DFT results

r²SCAN predicts that the $\mathrm{N_{Ga}}$ defect in wurtzite GaN in P6$_{3}$mc (charge +2, Cs symmetry, local vibrational mode: the highest of 7, mainly a stretch of N-N) has a proportion of the vibrational mode's kinetic energy localised on the nitrogen of the defect of 0.61, a normalised kinetic energy distribution (KED) weight in the mode for a neighbouring N atom 1.30 Å away from the defect's N of 0.35 and an angle between the c axis and the displacement of the defect N atom of 14 °.
r²SCAN predicts that the ($\mathrm{C_{Si}}$–$\mathrm{C_{Si}}$) defect complex in alpha-quartz SiO$_{2}$ in P3$_{2}$21 (charge +1, C1 symmetry, local vibrational mode: the 3rd highest of 5) has a mode kinetic energy fraction on the defect C with the longer nearest-neighbor C–O distance of 0.66, a fractional contribution to the kinetic energy of the mode from one oxygen atom located 1.28 Å from the defect carbon of 0.13, a fractional contribution to the kinetic energy of the mode from one oxygen atom located 1.29 Å from the defect carbon of 0.12, a fractional contribution to the kinetic energy of the mode from one oxygen atom located 1.27 Å from the defect carbon of 0.05 and an angle between the c axis and the displacement of the defect C atom farther from its nearest O of 64 °.